First-principles data

Task: estimate the HSE06 result for the (100) surface of HfRuPdGa [I-4m2] (8.4 Å film).
Answer: work function 4.06 eV

Task: estimate the HSE06 result for a (0001) film of BaPb3 (about 14 Å thick, with Sn for the outermost Pb).
Answer: work function 3.29 eV

Q: What does HSE06 give for beta-Ni4Mo(101) (6.0 Å slab)?
A: The work function is 4.72 eV.

Q: What does vdW-DF3-opt2 give for Mo2Hf2C3(001) [C2/m] (15.6 Å slab)?
A: The work function is 4.29 eV.

Q: What does HSE06 give for V2Sc(110) [I4/mmm] (4.5 Å slab)?
A: The work function is 2.89 eV.

Q: What does PBEsol give for Ni4Pt4CoFe(110) [P4mm] (7.5 Å slab)?
A: The work function is 5.24 eV.

Task: estimate the LDA result for Ga2Pd2ScY(11-20) [P-3m1] (8.8 Å slab).
Answer: work function 4.29 eV

Task: estimate the SCAN+rVV10 result for the (100) surface of Mo2CoNi [I4/mmm] (5.5 Å film) (remark: doubtful).
Answer: work function 4.37 eV

Task: estimate the HSE06 result for a neutral Ta vacancy (14-fold site) in a sheet of Ta2Se (54-atom cell) (remark: doubtful).
Answer: work function 3.75 eV

Task: estimate the PBEsol result for the (101) surface of TiTaSi [P4/nmm] (9.6 Å film).
Answer: work function 3.42 eV

Task: estimate the LDA result for a (110)-oriented film of AgW6 (~8 Å thick ({521} of the parent cubic lattice)).
Answer: work function 4.36 eV

As measured, ReO3 (Pm-3m) has a work function of 6.75 eV (polycrystalline thin film).
Task: estimate the vdW-DF-cx result for the (10-10) surface of ReO3 [P6/mmm] (6.2 Å film).
Answer: work function 6.41 eV